## HCN* → CN* + H* over Ir(111) with a CN precoverage of 6.8 per nm², periodic surface cell of 1.03 square nanometres
RPBE//rev-vdW-DF2 results
remark: the barrier may be too high, as the path starts above the reactants' lowest state; the layer rearranges into a higher form than its reference, and a lower one may exist; the search may have missed a lower arrangement of the layer
ETS − EIS, with the adsorbed reactant as initial state: 1.68 eV
transition-state energy referenced to the vapor-phase reactant: 0.93 eV
transition-state destabilisation relative to the clean surface, both energies referenced to the gas (positive = less stable): 0.56 eV

## the reaction Al(N(CH3)2)2(EtCp)* → Al(N(CH3)2)(EtCp)* + N(CH3)2* on Al-terminated Ni2Al3(10-11)
r2SCAN+rVV10//rev-vdW-DF2 results
remark: the same calculation in rev-vdW-DF2 missed its lab check; an adsorbate's ring lies on the surface, and has nearly left its metal; the barrier may be far too high, as the path may not begin at the reactant's lowest pose
ETS − EIS, with the adsorbed reactant as initial state: 0.86 eV

## splitting of HfH(NH)Cl* into HfHCl* + NH* on the mixed hafnium/nitrogen-terminated HfN(100) surface
RPBE//rev-vdW-DF2 results
ETS − EIS, with the adsorbed reactant as initial state: 2.36 eV

## breakup of surface-bound CH₃Br into an adsorbed CH₃ fragment and one bromine adatom on the scandium/silicon-terminated (010) face of ScSi (c the shortest axis, b the longest)
optB88-vdW//rev-vdW-DF2 results
remark: the same calculation in rev-vdW-DF2 missed its lab check
ETS − EIS, with the adsorbed reactant as initial state: 0.05 eV
transition-state energy referenced to the vapor-phase reactant: -0.73 eV

## the reaction Rh(Cp)* → Rh(cyclo[CCHCHCHCH])* + H* on Al/Rh-terminated RhAl(110) precovered with 2.0 Al(CH3) per nm², 1.01 nm² cell
RPBE//rev-vdW-DF2 results
ETS − EIS, with the adsorbed reactant as initial state: 1.33 eV
transition-state destabilisation relative to the clean surface, both energies referenced to the gas (positive = less stable): -0.96 eV

## reaction Mo(CH3NCH2)* → Mo* + CH3NCH2* on Mo/Si-terminated tetragonal MoSi2(110)
r2SCAN+rVV10//rev-vdW-DF2 results
remark: the same calculation in rev-vdW-DF2 missed its lab check; the saddle has no imaginary mode on a rigid slab
ETS − EIS, with the adsorbed reactant as initial state: 0.75 eV

## reaction Ta(NH3)Cp(CO)* → Ta(NH3)(Cp)* + CO* on N-terminated ε-TaN(10-11)
r2SCAN+rVV10//rev-vdW-DF2 results
remark: the same calculation in rev-vdW-DF2 missed its lab check
ETS − EIS, with the adsorbed reactant as initial state: 0.87 eV

## reaction Co(tmeda)Cl2* → Co(CH3N(CH2)CH2CH2N(CH3)CH3)Cl2* + H* on Si-terminated CoSi2(111) precovered with 6.1 Co per nm², 1.49 nm² cell, tmeda: tetramethylethylenediamine
rev-vdW-DF2 results
remark: this method missed its lab check on clean surfaces' barriers; an adsorbed state may be short-lived; the barrier may be too high, as the path starts above the reactants' lowest state
ETS − EIS, with the adsorbed reactant as initial state: 0.86 eV

## reaction Al(N(CH3)3)* → Al* + N(CH3)3* on Al/Cu-terminated θ-CuAl2(101)
rev-vdW-DF2 results
remark: this method missed its lab check
ETS − EIS, with the adsorbed reactant as initial state: 0.69 eV

## SiHCl₃* → SiHCl₂* + Cl* on Co/Si-terminated CoSi(100) with 0.6 iPr-dad per nm², 1.56 nm² cell, iPr-dad: 1,4-diisopropyl-1,4-diazabutadiene
rev-vdW-DF2 results
remark: this method missed its lab check on clean surfaces' barriers
ETS − EIS, with the adsorbed reactant as initial state: 0.47 eV
Ea of the reverse step, with the products adsorbed apart as the reference: 0.82 eV
transition-state energy referenced to the vapor-phase reactant: -1.35 eV

## the reaction Rh(CO)* → Rh* + CO* on Rh(100)
optB88-vdW//rev-vdW-DF2 results
remark: the same calculation in rev-vdW-DF2 missed its lab check
ETS − EIS, with the adsorbed reactant as initial state: 0.17 eV

## dissociation of adsorbed Ti(CH₃) into adsorbed Ti(CH₂) and H on Si/Ti-terminated C54 TiSi₂(131) (a < b < c setting)
rev-vdW-DF2 results
remark: this method missed its lab check
ETS − EIS, with the adsorbed reactant as initial state: 1.00 eV